Simulation summary

1. CoPtNi2 (I-4m2): EAM (force field) average volume per atom 11.6 A^3/atom
2. SrAlSiN3 (P21), Si_Al^0, 48-atom cell: DD-r2SCANH (remark: doubtful) largest atomic spin magnetic moment 0.024 μB
3. Co3CuAl4 (P4/mmm), (110) slab, 8.0 Å film: r2SCAN+rVV10 WF 4.93 eV
4. Ca3LaPd4 (P4/mmm), Y_Ca (next to 6 Ca and 8 Pd), 1 in 12: r2SCAN density of states within about 0.4 eV of the Fermi energy 0.378 states/eV per atom